DFT results

KUO3I (P21/m)
functional: r2SCAN
isochoric specific heat at 298 K: 0.281 J/(g K)

Ag1 Al1 Se2 (P-4m2)
functional: r2SCAN+rVV10
isochoric specific heat at 298 K: 0.316 J/(g K)

Cu2MnGeS4 (Pmn21)
functional: r2SCAN
isochoric specific heat at 298 K: 0.471 J/(g K)

Ba2SrCaTe4 (P2/m)
functional: r2SCAN+rVV10
isochoric specific heat at 298 K: 0.214 J/(g K)

Co2Si(P2O7)2 (C2/c)
functional: r2SCAN+U
isochoric specific heat at 298 K: 0.663 J/(g K)

TlF3 (Pnma)
functional: r2SCAN
isochoric specific heat at 298 K: 0.336 J/(g K)

Ba1 H1 P1 (R3m)
functional: r2SCAN
isochoric specific heat at 298 K: 0.348 J/(g K)

C1 K2 N2 (C2/m)
functional: r2SCAN
isochoric specific heat at 298 K: 0.806 J/(g K)

B3 Ba3 In1 O9 (R-3)
functional: r2SCAN
isochoric specific heat at 298 K: 0.393 J/(g K)

Ge1 O6 Sn1 Ti1 (P-31c)
functional: r2SCAN
isochoric specific heat at 298 K: 0.479 J/(g K)

Be2 Mg1 N2 (P-3m1)
functional: r2SCAN
isochoric specific heat at 298 K: 1.01 J/(g K)

Li2RuF6 (P42/mnm)
functional: r2SCAN
isochoric specific heat at 298 K: 0.791 J/(g K)

FrLaF4 (Pnma)
functional: r2SCAN
isochoric specific heat at 298 K: 0.314 J/(g K)

As2 Ca1 Hf1 O8 (I-4m2)
functional: r2SCAN
isochoric specific heat at 298 K: 0.436 J/(g K)

Ba1 Ge1 Se2 (Pmc21)
functional: r2SCAN+rVV10
isochoric specific heat at 298 K: 0.262 J/(g K)

α-SmB3O6
functional: r2SCAN
isochoric specific heat at 298 K: 0.505 J/(g K)

TbFe(CN)6·4H2O (Cmcm)
functional: r2SCAN+rVV10
isochoric specific heat at 298 K: 0.881 J/(g K)

Sc3RhO6 (R-3)
functional: r2SCAN
isochoric specific heat at 298 K: 0.560 J/(g K)

Ba3 P3 Sn1 (P21/c)
functional: r2SCAN+rVV10
isochoric specific heat at 298 K: 0.267 J/(g K)

Cl1 Ho1 O4 W1 (C2/m)
functional: r2SCAN
isochoric specific heat at 298 K: 0.307 J/(g K)

Mg1 O6 Sc2 Sn1 (R3)
functional: r2SCAN
isochoric specific heat at 298 K: 0.573 J/(g K)

Na2ZnS2 (Ibam)
functional: r2SCAN
isochoric specific heat at 298 K: 0.665 J/(g K)

B1 Mg3 N3 (P63/m)
functional: r2SCAN
isochoric specific heat at 298 K: 0.902 J/(g K)

NaEuGeO4 (Pnma)
functional: r2SCAN
isochoric specific heat at 298 K: 0.442 J/(g K)

Ba2 C3 Cs2 O9 (I213)
functional: r2SCAN
isochoric specific heat at 298 K: 0.382 J/(g K)

F6 Mg1 Rb4 (R-3c)
functional: r2SCAN
isochoric specific heat at 298 K: 0.524 J/(g K)

B4 Mg1 O7 (Cmcm)
functional: r2SCAN
isochoric specific heat at 298 K: 0.814 J/(g K)

K2PbO3 (Cmc21)
functional: r2SCAN
isochoric specific heat at 298 K: 0.393 J/(g K)

Cl1 Gd1 H2 O2 (P21/m)
functional: r2SCAN
isochoric specific heat at 298 K: 0.448 J/(g K)

Lu1 O12 Y7 (I212121)
functional: r2SCAN
isochoric specific heat at 298 K: 0.407 J/(g K)

Mg30NiFeO32 (P4/mmm)
functional: r2SCAN+U
isochoric specific heat at 298 K: 0.870 J/(g K)

Li2S (Pnma)
functional: r2SCAN
isochoric specific heat at 298 K: 1.38 J/(g K)